First-principles data

When La2Zn3Hg3Si2 (C2) is calculated with AM05 (remark: doubtful: it includes the strain energy of another functional's geometry), the mixing energy relative to LaZn3Si and LaHg3Si in the I4mm structure is -16.48 meV/atom.